Calculated properties

HSE06-D3(BJ)//r2SCAN+rVV10 predicts that tetrakis(dimethylamido)zirconium adsorbed on a full inhibitor layer of (dimethylamino)trimethylsilane (bound by SiMe3(NMe2) + H* → SiC3H9* + C2H7N; 2.8 per nm²) on amorphous SiO2 with 4.1 OH per nm² (1.45 nm² cell) (remark: not checked against measurements; one patch of a glass that a learned potential made; the slab has a lower form) has a molecular ΔE_ads (negative for binding) of -0.77 eV.